potassium cobalt neptunium sulfide (KCoNp2S4) (Cmcm) by r2SCAN → Co quadrupolar coupling constant CQ (absolute value) 37.6 MHz, highest-frequency Co NQR line 8.05 MHz
intermetallic Rh2CuAl4 (P4/mmm) by r2SCAN → Al quadrupolar coupling constant CQ (absolute value) 3.58 MHz, highest-frequency Al NQR line 1.00 MHz
intermetallic BaPdZn2Ga (Imm2) by r2SCAN → Pd quadrupolar coupling constant CQ (absolute value) 113 MHz, highest-frequency Pd NQR line 33.9 MHz, Vzz(Ga) 3.16 ×10²¹ V/m², η of the EFG at Ga 0.54, Ga quadrupolar coupling constant CQ (absolute value) 13.1 MHz, highest-frequency Ga NQR line 6.85 MHz
intermetallic Sr2Pd3Zn6 (P-62m) by r2SCAN → Pd quadrupolar coupling constant CQ (absolute value) 107 MHz, highest-frequency Pd NQR line 31.8 MHz
LaPd4Ga2 (P42/mnm) by r2SCAN → Pd quadrupolar coupling constant CQ (absolute value) 69.0 MHz, highest-frequency Pd NQR line 20.5 MHz, Vzz(Ga) 6.17 ×10²¹ V/m², η of the EFG at Ga 0.08, Ga quadrupolar coupling constant CQ (absolute value) 25.5 MHz, highest-frequency Ga NQR line 12.8 MHz
scandium manganese gallium germanide (Sc2Mn12GaGe11) (P-6m2) by r2SCAN → Ga quadrupolar coupling constant CQ (absolute value) 65.0 MHz, highest-frequency Ga NQR line 32.5 MHz
lithium calcium niobium oxide (Li3Ca2NbO6) (C2/m) by r2SCAN → Nb quadrupolar coupling constant CQ (absolute value) 14.6 MHz, highest-frequency Nb NQR line 2.36 MHz
bismuth cobalt selenide (BiCoSe) (Pmn21) by r2SCAN → Co quadrupolar coupling constant CQ (absolute value) 10.3 MHz, highest-frequency Co NQR line 2.10 MHz, Vzz(Se) 9.35 ×10²¹ V/m², η of the EFG at Se 0.89
calcium iridium zinc boride (CaIr2Zn2B) (P4/mmm) by r2SCAN → Zn quadrupolar coupling constant CQ (absolute value) 18.3 MHz, highest-frequency Zn NQR line 5.48 MHz, Vzz(B) 2.12 ×10²¹ V/m², η of the EFG at B 0.00, B quadrupolar coupling constant CQ (absolute value) 2.08 MHz, highest-frequency B NQR line 1.04 MHz
LaGa3Ge (Cmcm) by r2SCAN → Ge quadrupolar coupling constant CQ (absolute value) 38.7 MHz, highest-frequency Ge NQR line 5.94 MHz
sodium calcium cerium fluoride (NaCaCeF6) (P3) by r2SCAN+U → Ca quadrupolar coupling constant CQ (absolute value) 0.323 MHz, highest-frequency Ca NQR line 0.069 MHz
intermetallic Hf2Co3Ni (R-3m) by r2SCAN → Co quadrupolar coupling constant CQ (absolute value) 24.8 MHz, highest-frequency Co NQR line 5.20 MHz, Vzz(Ni) -3.89 ×10²¹ V/m², η of the EFG at Ni 0.00, Ni quadrupolar coupling constant CQ (absolute value) 15.2 MHz, highest-frequency Ni NQR line 7.62 MHz
intermetallic BaSr2Zn4 (Immm) by r2SCAN → Sr quadrupolar coupling constant CQ (absolute value) 11.9 MHz, highest-frequency Sr NQR line 1.99 MHz
eulytine-type Bi4Ge3O12 by r2SCAN → Ge quadrupolar coupling constant CQ (absolute value) 11.8 MHz, highest-frequency Ge NQR line 1.96 MHz, Vzz(O) 9.43 ×10²¹ V/m², η of the EFG at O 0.74, O quadrupolar coupling constant CQ (absolute value) 5.84 MHz, highest-frequency O NQR line 1.61 MHz
Rb2ReO2F4 (Cmc21) by r2SCAN → O quadrupolar coupling constant CQ (absolute value) 1.09 MHz, highest-frequency O NQR line 0.300 MHz
lanthanum yttrium scandium telluride (LaY2ScTe4) (P2/m) by r2SCAN+rVV10 → Sc quadrupolar coupling constant CQ (absolute value) 1.18 MHz, highest-frequency Sc NQR line 0.252 MHz
Ba2ZnHfSe5 (Cmc21) by r2SCAN+rVV10 → Hf quadrupolar coupling constant CQ (absolute value) 1292 MHz, highest-frequency Hf NQR line 272 MHz
titanium vanadium palladium nitride (TiV2PdN) (P4/mmm) by r2SCAN → V quadrupolar coupling constant CQ (absolute value) 8.69 MHz, highest-frequency V NQR line 1.86 MHz, Vzz(N) 0.56 ×10²¹ V/m², η of the EFG at N 0.57, N quadrupolar coupling constant CQ (absolute value) 0.276 MHz, highest-frequency N NQR line 0.246 MHz
intermetallic ScVFe (Imma) by r2SCAN → V quadrupolar coupling constant CQ (absolute value) 3.20 MHz, highest-frequency V NQR line 0.655 MHz, Vzz(Fe) -3.36 ×10²¹ V/m², η of the EFG at Fe 0.24
KTiVF6 (C2/c) by r2SCAN+U → Ti quadrupolar coupling constant CQ (absolute value) 48.6 MHz, highest-frequency Ti NQR line 10.3 MHz, Vzz(V) 1.30 ×10²¹ V/m², η of the EFG at V 0.22, V quadrupolar coupling constant CQ (absolute value) 1.63 MHz, highest-frequency V NQR line 0.348 MHz
intermetallic Ba2CaGa3Sn4 (P-4m2) by r2SCAN → Ca quadrupolar coupling constant CQ (absolute value) 1.70 MHz, highest-frequency Ca NQR line 0.364 MHz
sodium cadmium indium chloride (NaCdInCl6) (P-31c) by r2SCAN+rVV10 → Cl quadrupolar coupling constant CQ (absolute value) 21.3 MHz, highest-frequency Cl NQR line 11.5 MHz
strontium osmium nitride (Sr3OsN3) (P63/m) by r2SCAN → N quadrupolar coupling constant CQ (absolute value) 0.428 MHz, highest-frequency N NQR line 0.334 MHz
CsNpSbO6 (Imma) by r2SCAN+U → Sb quadrupolar coupling constant CQ (absolute value) 75.2 MHz, highest-frequency Sb NQR line 22.5 MHz